crystal, symmetry, system, method, computed band gap [eV]
Sr2Ca2Bi2S, No. 139, "(100) surface, 12.9 Å thick", LDA, 0.0